Simulation summary

r2SCAN+U predicts that Ca3Fe2O5Cl2 (space group Cmme, no. 67) has a largest atomic moment of 3.76 μB, a magnetisation of 0.00 T and a lead of parallel spins over the best other order of -299 meV per magnetic atom.